Computed values

- Ru(cyclo[C(CHCH3)CHCHCHCH]) adsorbed on Ru/Si-terminated CsCl-type RuSi(110): rev-vdW-DF2 closest Ru(ads)–Si(surf) contact 2.41 Å, shortest Ru_ads–Ru_surf distance 2.43 Å, closest C(ads)–Ru(surf) contact 2.35 Å, d$_{max}$(C-C) within the adsorbate 1.52 Å, max. Ru-C bond length (adsorbate) 2.25 Å